Calculated properties

HfI6In2 in #14 / r2SCAN+rVV10 / formation energy: -0.82 eV/atom